Calculated properties

compound  case  theory  remark  result
thermal ALD of MoSi2 on Si-terminated hexagonal MoSi2(10-11) from MoCl5, then SiCl4, then H2  doses: 10 Pa for 2 s then 100 Pa for 10 s then 100 Pa for 10 s, with 5 s purges  a mean-field microkinetic model on r2SCAN+rVV10//rev-vdW-DF2 (worse than guessing on published processes)  this model missed its lab check; some by-products' volatility is assumed; saturation is unsure, as dense layers rebuild the surface; etching; that may be false, as this functional puts deposition too far uphill; the amount may depend on the film's assumed reach  net Mo atom uptake per ALD cycle at 300 °C -2.9 atoms/nm²; net Si atom uptake per ALD cycle at 300 °C -5.7 atoms/nm²; net Mo atom uptake per ALD cycle at 400 °C -5.0 atoms/nm²; net Si atom uptake per ALD cycle at 400 °C -10 atoms/nm²
thermal ALD cycle MoF6 → purge → SiH3Cl → purge for Mo5Si3 on the Si-terminated (110) surface of Mo5Si3  doses: 10 Pa for 2 s then 100 Pa for 10 s, with 5 s purges  a mean-field microkinetic model on optB88-vdW//rev-vdW-DF2 (worse than guessing on published processes)  this model missed its lab check; some by-products' volatility is assumed; saturation is unsure, as dense layers rebuild the surface; no growth of Mo5Si3; that may be false, as this functional puts deposition too far uphill  net Mo atom uptake per ALD cycle at 100 °C 0.00 atoms/nm²; net Si atom uptake per ALD cycle at 100 °C 0.00 atoms/nm²; net Mo atom uptake per ALD cycle at 200 °C 0.00 atoms/nm²; net Si atom uptake per ALD cycle at 200 °C -0.023 atoms/nm²